ωB97M-V//ωB97X-D3(BJ) gives the gas-phase reaction HfCpCl3 + C6H5OH → Hf(OC6H5)CpCl2 + HCl (second reactant: a molecular model of a phenolic hydroxyl; surface modeled: an oxidised carbon mask, or a resist) (remark: not checked against measurements) an enthalpy of activation at 298 K (singlet pathway, from separated reactants) of 18.0 kJ/mol. r2SCAN ΔSCF on r2SCAN+rVV10 geometries predicts that a C atom (in C3H5O2; bonded to 2 H and 2 C) of reacted EtCOOH (split into C3H5O2 (on Al) and H (on O)) on clean (0001)-oriented α-Al2O3 surface (coverage 0.73 × 10¹⁴ cm⁻²) (remark: not checked against measurements; other products may be lower) has a core-level C 1s binding-energy shift (relative to C bonded to 2 H and 2 C in gaseous EtCOOH) of -0.84 eV, an initial-state part of the C 1s shift (relative to C bonded to 2 H and 2 C in gaseous EtCOOH) of -0.08 eV and a final-state (screening) part of the C 1s shift (relative to C bonded to 2 H and 2 C in gaseous EtCOOH) of -0.76 eV.